[DD-RSH-CAM] BiCo2AsS2 (space group P21): calculated band gap = 1.29 eV
[GGA-PBEsol] CaCoNiSi2 (space group I-4m2), on the lattice of CaCoNiGe2: calculated band gap = 0.00 eV
[revTPSS] BiFeTe (space group P21/c): calculated band gap = 0.28 eV
[SOGGA11] PdCo3V2 (space group C2), with the lattice vectors of V2Co3Ni: calculated band gap = 0.00 eV
[PBEsol+DMFT] TaMoN (space group P4/nmm), -2% uniaxial strain along [001]: calculated band gap = 0.00 eV
[HSE06+D3(BJ)] PtNbS2Se2 (space group Pm): calculated band gap = 0.00 eV
[N12] Nb2CuAl3 (space group R-3m): calculated band gap = 0.00 eV
[GLLB-SC] Cd3GeS3Te (space group Amm2), -4.5% (001) biaxial strain, out-of-plane dimension fixed: calculated band gap = 1.61 eV